At the r2SCAN level, NbW (No. 227) shows a single-crystal elastic constant C11 of 396 GPa, a single-crystal elastic constant C12 of 170 GPa and a single-crystal elastic constant C44 of 58.1 GPa.
At the r2SCAN level, Na₂Al₂Si₃O₁₀·3H₂O (No. 9) shows a single-crystal elastic constant C11 of 118 GPa, a single-crystal elastic constant C12 of 36.2 GPa, a single-crystal elastic constant C13 of 31.6 GPa, a single-crystal elastic constant C22 of 87.7 GPa, a single-crystal elastic constant C23 of 38.0 GPa and a single-crystal elastic constant C33 of 56.4 GPa.
According to r2SCAN, CrGe₃Sm (No. 194) has a single-crystal elastic constant C11 of 178 GPa, a single-crystal elastic constant C12 of 73.4 GPa, a single-crystal elastic constant C13 of 35.4 GPa, a single-crystal elastic constant C33 of 134 GPa and a single-crystal elastic constant C44 of 45.5 GPa.
At the r2SCAN+rVV10 level, C₁₄H₂₂Cl₄N₄ (No. 2) shows a single-crystal elastic constant C44 of 6.1 GPa, a single-crystal elastic constant C55 of 9.3 GPa, a single-crystal elastic constant C66 of 7.4 GPa, a single-crystal elastic constant C14 of -1.4 GPa, a single-crystal elastic constant C15 of 6.2 GPa and a single-crystal elastic constant C16 of 0.5 GPa.
According to r2SCAN, AlMg₃Y₄ (No. 166) has a single-crystal elastic constant C11 of 106 GPa, a single-crystal elastic constant C12 of 27.9 GPa, a single-crystal elastic constant C13 of 14.0 GPa, a single-crystal elastic constant C33 of 123 GPa, a single-crystal elastic constant C44 of 28.7 GPa and a single-crystal elastic constant C14 of -17.5 GPa.
At the r2SCAN level, Ga₂OTi₆ (No. 225) shows a single-crystal elastic constant C11 of 184 GPa, a single-crystal elastic constant C12 of 127 GPa and a single-crystal elastic constant C44 of 99.9 GPa.
At the r2SCAN+rVV10 level, AlIn₄S₆ (No. 9) shows a single-crystal elastic constant C44 of 16.2 GPa, a single-crystal elastic constant C55 of 12.4 GPa, a single-crystal elastic constant C66 of 14.0 GPa, a single-crystal elastic constant C15 of -5.7 GPa, a single-crystal elastic constant C25 of -0.9 GPa and a single-crystal elastic constant C35 of -0.3 GPa.
According to r2SCAN, SrC6 (P63/mmc) has a single-crystal elastic constant C11 of 692 GPa, a single-crystal elastic constant C12 of 77.4 GPa, a single-crystal elastic constant C13 of 40.4 GPa, a single-crystal elastic constant C33 of 102 GPa and a single-crystal elastic constant C44 of 18.1 GPa.